Cu (#225), interstitial N paired with Ir substituting for Cu, 108-site supercell, pair separation 4.07 Å, 1 common host neighbor, N coordinated by 6 Cu | DFT (r2SCAN) (remark: not checked against measurements; may not be converged with the k-mesh) | binding energy E$_{b}$ (positive values indicate an attractive interaction): 0.004 eV
single Ti adatom at a close-packed step of V(110) | transition-state theory on RPBE with PBEsol's prefactor (remark: the same calculation in r2SCAN+rVV10 missed its lab check on barriers) | intralayer hop rate per path on the terrace, 25 °C: 1.2e+11 s⁻¹
monoclinic ZrO2 (P21/c), Pt on Zr's site, charge +2, spin 1, about C1 symmetry, nucleus: Zr with 7 O at 2.05 to 2.28 Å, 3.72 Å from the atom with the most spin | PBEsol on HSE06 geometries (remark: hardly checked against measurements for such a metal; a lower, rearranged state exists; the isotropic part is numerically unsure by about 3 MHz; the isotropic part lacks core polarization) | isotropic component of the ⁹¹Zr hyperfine tensor: -5.15 MHz
hydroxylated monoclinic HfO2(001), with 7.6 bridging OH per nm², O atom (bonded to C, and to Hf of the surface; accepting an H bond from O) of intact adsorbed hexafluoroacetylacetone (enol), coverage 0.95 per nm² | r²SCAN+rVV10 (remark: at best metastable, as a reacted form is lower) | oxygen–carbon bond length: 1.31 Å | O–Hf bond length to the surface: 2.18 Å | acceptor···H separation in the H bond accepted from O–H: 2.14 Å | perpendicular height above the outermost heavy atom of the adsorbate-free substrate: 1.0 Å
α-Al$_{2}$O$_{3}$(0001) slab with a fluorinated surface holding 10.2 F per nm², ligand transfer F* + BCl3 → Cl* + BFCl2, which hands Cl to a top Al atom (originally bonded to 2 O and 2 F; already with 2 Cl in place of as many F), 1.37 nm² supercell | r²SCAN+rVV10 (remark: the ligand ends on another atom; the starting surface has a lower form) | ΔZPE of reaction (separated reactants → separated products): 0.01 eV
non-crystalline Ga-Zn oxide of metal composition Ga:Zn = 1:5, Zn atom (bonded to 4 O at 1.96 to 2.06 Å), pristine, quenched model 3 | HSE06 on r²SCAN geometries (remark: such values missed their lab check; a learned potential made the glass) | ⁶⁷Zn NMR quadrupolar coupling parameter C_Q: -20.5 MHz
SiH3 adsorbed on Si-terminated NiSi2(111) precovered with 15.6 Ni per nm², 1.15 nm² cell | rev-vdW-DF2 | net adsorbate charge (Bader partitioning of the electron density): 0.09 e | Δφ on adsorption: -0.13 eV | largest harmonic frequency of the adsorbed species: 1586 cm^-1
clean (10$\bar{1}$0) surface of wurtzite ZnO, C atom (in C2H3O2; bonded to 3 H and C) of reacted acetic acid (split into C2H3O2 (on Zn) and H (on O)), 0.75 nm⁻² coverage | HSE06 ΔSCF on r²SCAN+rVV10 geometries (remark: other products may be lower) | E$_{B}$(C 1s) (adsorbate-free surface E$_{vac}$ = 0, calibrated to one experimental line): 290.45 eV
In-site Hf near the a-HfO$_{2}$/a-In$_{3}$GaZn$_{2}$O$_{8}$ interface, interface 1, depth 4.6 Å into a-In$_{3}$GaZn$_{2}$O$_{8}$, 6 oxygen neighbors | hybrid DFT (HSE06) (remark: one site in one model) | total spin moment in charge state +1: 0.00 μB | distance from the Hf atom to its nearest bonded neighbor, O, in the +1 charge state: 1.993 Å | q$_{IAO}$(Hf), charge state +1: 1.59 e
reaction Ru(acac)2(CO)2* → Ru(acac)(CO)2* + acac* on Al-terminated RuAl(100) precovered with 14.9 Al per nm², 1.61 nm² cell, acac: acetylacetonate | r²SCAN+rVV10//rev-vdW-DF2 (remark: the same calculation in rev-vdW-DF2 missed its lab check on clean surfaces' barriers; the program warned about an electronic state; an adsorbed state may be short-lived; the layer is metastable; DFT didn't follow the whole path) | energy barrier for the surface reaction from the adsorbed initial state: 0.36 eV
Hf-site Ga near the a-HfO$_{2}$/a-InGaZn$_{4}$O$_{7}$ interface, interface 1, depth 1.0 Å into a-HfO$_{2}$, 7 oxygen neighbors | HISS (remark: one site in one model; shallow levels aren't counted; includes a wider rearrangement of the stack) | most stable defect charge state with the Fermi energy at the amorphous InGaZn$_{4}$O$_{7}$ valence-band edge: 1 e | charge state of lowest formation energy at the conduction band minimum of amorphous InGaZn$_{4}$O$_{7}$: -1 e
reaction Cu(acac)* + H* → Cu* + Hacac* on Al/Cu-terminated θ-CuAl2(101), Hacac: acetylacetone (enol), acac: acetylacetonate | r²SCAN+rVV10//rev-vdW-DF2 (remark: the same calculation in rev-vdW-DF2 missed its lab check; the surface itself rearranges; a lower path, on which other bonds change too, may exist; an earlier saddle may be higher) | transition-state energy relative to the separately adsorbed reactants: 2.01 eV
non-crystalline In-Ga oxide of metal composition In:Ga = 1:1, Ga atom (bonded to 4 O; 3.88 Å from the defect) at interstitial H (charge +1; as a hydroxyl; nearest metals In at 2.7 Å, In at 2.7 Å, In at 2.8 Å, Ga at 3.0 Å and Ga at 3.4 Å) | LAK on r²SCAN geometries (remark: such values missed their lab check; a learned potential made the glass) | C_Q (e²qQ/h) of ⁷¹Ga: 12.9 MHz
H interstitial at SiO$_{2}$/polar Al$_{0.25}$Ga$_{0.75}$N interfaces, 3.4 Å into the Al0.25Ga0.75N from interface 1, the metal face, (0001), of Al0.25Ga0.75N against SiO2, bonded to 1 N at charge +1, bonded to 2 Al + 1 Ga at charge -1 | hybrid DFT (HSE06) (remark: one site in one model; its depth differs with its charge; this method missed its lab check; includes rebonding) | mass-weighted distortion ΔQ (+1/-1): 8.4 amu^½ Å
interstitial H near the interface of Si2N2O on Si(001), 0.1 Å into the amorphous Si2N2O from interface 2, bonded to 1 N at charge +1, bonded to 1 Si at charge -1 | hybrid DFT (HSE06) (remark: one site in one model; its depth differs with its charge; this method missed its lab check) | effective correlation energy U (negative for negative-U behavior), charge state 0: -1.01 eV
near-interface Si dangling bond backed by three O at the nitrided SiO$_{2}$/Si$_{0.75}$Ge$_{0.25}$(110) interface, Si$_{0.75}$Ge$_{0.25}$(110) strained to Si, 6.1 Å into the amorphous SiO2 from interface 1, total charge +1, reaction: Si-H + H on an anion → bare Si + H2 | hybrid DFT (HSE06) (remark: one path at one site in one model; this method missed its lab check) | forward activation energy: 0.56 eV | backward barrier: 0.15 eV | reaction energy (negative = exothermic): 0.40 eV
clean InP (110), reaction Bi (adatom) + P (top layer) → Bi (top layer) + P (adatom) (an adatom's exchange into the top layer), 1.47 nm² supercell | HSE06-D3(BJ)//r²SCAN+rVV10 (remark: not checked against measurements) | activation energy: 1.20 eV | ΔE‡_rev (referenced to an intermediate): 0.48 eV
dissociation of adsorbed CH$_{3}$CH(CH$_{3}$)OH into adsorbed CH$_{3}$CH(CH$_{2}$)OH and H on Mo(110) at an EtCp precoverage of 2.3 nm⁻², supercell area of 1.75 nm² | rev-vdW-DF2 (remark: this method missed its lab check on clean surfaces' barriers) | energy barrier for the surface reaction from the adsorbed initial state: 0.99 eV | saddle-point energy with respect to the gaseous reactant: 0.37 eV
Si-site Ga near the a-SiO$_{2}$/a-InGaZnO$_{4}$ interface, interface 2, depth 5.7 Å into a-SiO$_{2}$, 4 oxygen neighbors | HISS (remark: one site in one model; a metastable level in HSE06; involves a charge at which the stack's own anions bond to each other; the same calculation in HSE06 missed its lab check) | Fermi level above the amorphous InGaZnO$_{4}$ VBM at which charge states +1 and 0 have equal formation energy: 2.01 eV
regular Si–Si bond with 2 extra Cl near the interface of Si(001) capped by SiO$_{2}$ (model 2), at a depth of 1.9 Å in the Si from interface 1 | HISS (remark: one site in one model; one charge is only metastable; the defect moves or rebonds away from this site; its rebonding leaves an atom further out short of a bond; its depth differs with its charge; the same calculation in HSE06 missed its lab check) | ε(+2/0) − E$_{VBM}$, Si: -0.35 eV | ε(+1/0) − E$_{VBM}$, Si: -0.50 eV
Ru (#194), interstitial H paired with Cl sitting off-centre in the Ru vacancy, 96-atom host supercell | DFT (r2SCAN) (remark: not checked against measurements; may include binding to the vacancy beside Cl; only an order of magnitude, with no vibrational entropy) | log10 of the equilibrium association constant K = [XY]/([X][Y]) in dilute solution at 100 °C (pair and free-solute concentrations per host atom): 4.9 | log10 of the equilibrium association constant K = [XY]/([X][Y]) in dilute solution at 400 °C (pair and free-solute concentrations per host atom): 3.0
GaF$_{3}$(01$\bar{1}$2) slab with one more GaF$_{3}$ unit, ligand transfer F* + HCl → Cl* + HF, which hands Cl to the added Ga atom (originally bonded to 6 F), 2.01 nm² supercell | HSE06-D3(BJ)//r²SCAN+rVV10 (remark: not checked against measurements; a surface atom is also pulled from its site) | energy change from the separated reactants to the products as adsorbed, desorption not included: -1.43 eV
low-density non-crystalline InGaZnO$_{4}$ (mass density 5.53 g/cm³), Zn atom (bonded to 2 O; to 3 O without the defect; 1.39 Å from the defect) at an O vacancy with one H 3.2 Å away (charge -1; as H on metal; the missing O was bonded to 3 In and 1 Ga; the metals nearest to the vacant site are Zn at 1.4 Å, In at 1.8 Å, In at 2.3 Å, Ga at 3.0 Å and Ga at 3.5 Å) | LAK on r²SCAN geometries (remark: such values missed their lab check; a learned potential made the glass; metals trap two of the electrons, and in HSE06 such forms are almost never as stable as charge +1; includes a lasting rearrangement of the glass) | ⁶⁷Zn NMR quadrupolar coupling parameter C_Q: 31.1 MHz
α-Ga2O3 (R-3c) with Hf on 3.12% of the Ga sites (1.3×10²¹ cm⁻³), periodic array of neutral dopants, at the undoped r2SCAN lattice, no spin-orbit coupling | TASK on r²SCAN geometries (remark: the same calculation in HSE06 missed its lab check) | calculated bandgap shift of the undoped host with the same number of added electrons and a uniform compensating background: -0.036 eV | electron optical mass in the jellium-doped pure host at equal carrier density: 0.445 m₀ | bare plasma frequency ω$_{p}$ of the dopant-free host with equally many electrons in jellium: 2.00 eV